DFT results

Calculations on the (11-20) surface of PbSbAsO6 in P312 (10.4 Å film) with r²SCAN (remark: doubtful: it includes the strain energy of another functional's geometry) yield a surface energy per unit area of 0.94 J m-2.

Calculations on the (11-20) surface of CuPt-ordered GaAlAs2 in R3m (8.0 Å film) with revPBE (remark: doubtful: it includes the strain energy of another functional's geometry) yield a surface energy per unit area of 0.54 J m-2.